First-principles data

Calculations on the (001) surface of NiCu2Sn4 (C2/m) (5.1 Å film) with HSE06 (remark: doubtful) yield a work function φ of 4.37 eV. Calculations on ScAgSe₂ (P2₁2₁2₁) with MACE-MPA-0+D3(BJ) (machine-learned potential) yield a formation energy from the elements of -1.12 eV/atom. Calculations on CsRb₂MgBr₅ (Immm) with r2SCAN+SOC yield a formation energy from the elements of -2.02 eV/atom. With r2SCAN+D3(BJ), we obtain for the (101̄0) face of Sr₂YS₃ (P3̄m1) (10.5 Å thick) an average DOS within approximately ±0.2 eV of the Fermi level of 0.394 states/eV per atom. Calculations on a substitutional Sn impurity at the Sb site in Ca₃SbBr₃ (Pm3̄m) (substituted fraction x = 1/4) with AM05 (remark: doubtful: the moment doesn't fit the electron count, so bands are partly filled on this k-mesh) yield a net spin magnetization integrated over the cell of 0.778 μB and a highest spin magnetic moment among all atomic sites of 0.337 μB. With PBEsol, we obtain for the (110) face of TiPd₂Zn₃ (P4mm) (9.0 Å thick) a magnetic moment per atom of 0.05 μB/atom. Calculations on the (100) surface of MoIr8 (I4/mmm) (12.2 Å film) with HSE06 yield a calculated bandgap of 0.00 eV. With HSE06, we obtain for CaMg₃O₄ (Cmmm) a calculated widest band gap in the vicinity of the Fermi level of 5.826 eV and a calculated energy of the lowest unoccupied state relative to the highest occupied state of 5.826 eV. With r2SCAN, we obtain for Sc₆Te₂Se (C2/m) a shortest interatomic distance of 2.620 Å. Calculations on WCo₂Ni (I4̄m2) with EAM (force field) yield a lowest zone-center optical phonon frequency (negative if imaginary) of 123.3 cm-1. Calculations on a neutral P vacancy (site 2 of 2) in Al5P3As2 (C2) (30-atom cell) with HSE06 yield a mean outward relaxation of the nearest neighbours around the defect of -0.200 Å and a largest displacement of a host atom of 0.300 Å. Calculations on Ta₆SnPb (F4₁32) with PBEsol yield a formation energy from the elements of 0.07 eV/atom. With LAK, we obtain for a neutral H interstitial in Sc6Al2N (Fm-3m) (36-atom cell) an average DOS within approximately ±0.4 eV of the Fermi level of 0.821 states/eV per atom. Calculations on Bi substituting for Ti in B2 TiCo (Pm-3m) (1 in 16) with r2SCAN+rVV10 (remark: doubtful: it includes the strain energy of another functional's geometry) yield a ΔE_sub of 1.70 eV. With r2SCAN, we obtain for Ba2YB2O6Cl (P21/m) a length of lattice vector a of 6.436 Å, a lattice parameter b of 5.309 Å and a lattice parameter c of 11.31 Å. Calculations on V₂Ru (P3̄m1) with PBEsol yield a formation energy from the elements of -0.31 eV/atom. With EAM (force field), we obtain for Ti₂TaMoCo₁₂ (Fmm2) a cell volume per atom of 12.4 Å³/atom. Calculations on a substitutional Pt impurity at the Ir site (next to 6 Ir, 4 Mg and 4 Zr) in MgZr₂Ir₃ (P4/mmm) (substituted fraction x = 1/12) with LDA yield an average DOS within approximately ±0.4 eV of the Fermi level of 0.547 states/eV per atom. With PET-OMat-S (machine-learned potential), we obtain for the (112̄0) face of Co₄Cu₃ (R3̄m) (4.9 Å thick) a specific surface energy of 2.12 J m-2. With PBEsol, we obtain for a neutral Si-on-Ge antisite (site 5 of 7) in Ge7Si4C (Cm) (36-atom cell) an average DOS within approximately ±0.4 eV of the Fermi level of 0.095 states/eV per atom. Calculations on Hg substituting for Cd (site 2 of 2) in Mg3Cd3Zn2Se8 (P-4) (1 in 6) with r2SCAN+rVV10 yield a ΔE_sub of 1.02 eV. Calculations on Lu substituting for Sn (3-fold site) in Sn3O4 (P21/c) (1 in 12) with r2SCAN+D3(BJ) yield a length of lattice vector a of 7.946 Å, a lattice parameter b of 4.814 Å, a lattice parameter c of 5.783 Å, an average distance from the dopant site to its 3 nearest neighbors of 2.079 Å and a change in average atomic volume of -2.704 %. Calculations on Zn substituting for Ga (site 4 of 5) in InGa5P4As2 (Cm) (1 in 15) with HSE06 (remark: doubtful: it includes the strain energy of another functional's geometry) yield a ΔE_sub of 1.13 eV. With PBEsol, we obtain for Ba2Ru7O18 (P-1) an average DOS within approximately ±0.4 eV of the Fermi level of 0.627 states/eV per atom.